Calculated properties

| formula | space group | method | calculated E_g [eV] |
|---|---|---|---|
| monoclinic nickel hafnium sulfide NiHf2S4 | C2/m | HSE06 with spin-orbit coupling | 0.91 |